Calculated properties

Calculations on a bilayer of boron phosphide on WSSe (S-W-Se from the bottom) in AbA Cb stacking (stacking order: bottom → top, anions: uppercase, in-plane lattices: strained to match) with r2SCAN+rVV10 (remark: not checked against measurements) yield a total energy relative to AbA Ba stacking of -20.82 meV per unit cell, an interlayer separation measured between the facing planes of atoms of 3.495 Å, an electrostatic potential offset between vacuum plateaus (top minus bottom) of 849.8 mV, an ω_shear (rigid layers) of 25.5 cm^-1, an interlayer breathing mode frequency in the rigid-layer approximation of 52.7 cm^-1 and an interlayer electron transfer (bottom to top) of -5.74 ×10¹² cm⁻².